We ran PBE+D3 on a substitutional As dopant in trigonal Te (sublattice concentration 1/27) (remark: doubtful: it includes the strain energy of another functional's geometry) and found that its energy of substitution is 0.07 eV.
Experimentally, the (111) surface of W (Im-3m) has a work function of 4.47 eV (single crystal, (111) face, clean surface). When the (111) surface of W in Im-3m (10.1 Å film) is calculated with RPBE, the electron work function is 4.03 eV.
We ran PBE0@PBE on a (110)-oriented ordered Mg<sub>0.5</sub>Cd<sub>0.5</sub>Se surface in I-42d, #122 (d<sub>slab</sub> = 4.2 Å) and found that its ionization energy is 7.07 eV.
We ran GGA-PBEsol on a (10-10)-oriented CoTiSi surface in P-62m, #189 (d<sub>slab</sub> = 15.5 Å) and found that its electron work function is 3.97 eV.